Calculated properties

We ran mBEEF on HfZnBi in I4/mmm and found that its mean density of states in a window of roughly ±0.2 eV centred on EF is 0.440 states/eV per atom.

We ran LDA on BaSn2 in Fd-3m (remark: doubtful) and found that its mean density of states in a window of roughly ±0.2 eV centred on EF is 0.603 states/eV per atom.

Experimentally, FePt (chemically ordered) has an ordered moment of 2.8 μB (for Fe, neutron diffraction). When FePt in P4/nmm is calculated with LDA (VWN), the mean density of states in a window of roughly ±0.2 eV centred on EF is 0.911 states/eV per atom, the ⟨vF⟩ is 3.512 10⁵ m/s, the spin polarization near EF is -21.33 % and the maximum site-projected spin moment is 2.740 Bohr magnetons.

When Ni5GeSn in P4/mmm is calculated with AM05, the mean density of states in a window of roughly ±0.2 eV centred on EF is 0.503 states/eV per atom.

When Sr2RuAlO6 in Fm-3m (+1.5% equibiaxial strain in (001)) is calculated with GGA-PBEsol (remark: not the ground state), the mean density of states in a window of roughly ±0.2 eV centred on EF is 0.306 states/eV per atom, the spin polarization near EF is 10.48 %, the maximum site-projected spin moment is 1.349 Bohr magnetons, the E_strain is 4.960 meV atom⁻¹ and the mean in-plane stress (negative in compression) is 4.625 GPa.

We ran N12 on Ni2Ge2STe3 in R3m and found that its mean density of states in a window of roughly ±0.2 eV centred on EF is 0.457 states/eV per atom.

When TiRhCo2 in I4/mmm (at 4.5 GPa) is calculated with HSE, the mean density of states in a window of roughly ±0.2 eV centred on EF is 0.656 states/eV per atom and the ⟨vF⟩ is 3.455 10⁵ m/s.

When Ba2TiS2Se2 in I4/mmm is calculated with GGA-PBEsol, the mean density of states in a window of roughly ±0.2 eV centred on EF is 0.180 states/eV per atom, the shear modulus (VRH average) is 28.80 GPa, the Hill-averaged Young's modulus is 74.20 GPa, the elastic stiffness c11 is 114.0 GPa, the elastic stiffness c12 is 44.51 GPa and the elastic stiffness c13 is 27.11 GPa.

When Ca3InO in Pm-3m is calculated with WC, the mean density of states in a window of roughly ±0.2 eV centred on EF is 0.716 states/eV per atom.

When ScGe in Cmcm (+3% shear, axes [001] and [100]) is calculated with r²SCAN, the mean density of states in a window of roughly ±0.2 eV centred on EF is 0.471 states/eV per atom, the ⟨vF⟩ is 4.738 10⁵ m/s, the E_strain is 5.557 meV atom⁻¹ and the shear component of the stress tensor is 3.127 GPa.

When HfPdGe in P-6m2 is calculated with HSE, the mean density of states in a window of roughly ±0.2 eV centred on EF is 0.304 states/eV per atom and the ⟨vF⟩ is 6.567 10⁵ m/s.

We ran GGA-PBEsol on BaNa2La in P4/mmm (same cell size and shape as BaCa2La) and found that its mean density of states in a window of roughly ±0.2 eV centred on EF is 1.862 states/eV per atom, its ⟨vF⟩ is 2.208 10⁵ m/s, its polarization-averaged intraband plasma energy is 2.953 eV, its unscreened plasma energy in the basal plane is 3.255 eV, its ωp ∥ c is 2.228 eV and its orientationally averaged ρλ figure of merit is 15.88 10⁻¹⁶ Ω m².

We ran HSE on ordered Nb2W0.5Mo0.5 in P-3m1 and found that its mean density of states in a window of roughly ±0.2 eV centred on EF is 0.742 states/eV per atom.

When NiAl in Pmmn is calculated with GGA-PBEsol, the mean density of states in a window of roughly ±0.2 eV centred on EF is 0.492 states/eV per atom, the ⟨vF⟩ is 5.031 10⁵ m/s, the polarization-averaged intraband plasma energy is 5.607 eV and the orientationally averaged ρλ figure of merit is 9.108 10⁻¹⁶ Ω m².

We ran LDA on Re in Pm-3n and found that its mean density of states in a window of roughly ±0.2 eV centred on EF is 0.982 states/eV per atom.

We ran HSE on LaPdSiN in P4/nmm and found that its mean density of states in a window of roughly ±0.2 eV centred on EF is 0.294 states/eV per atom.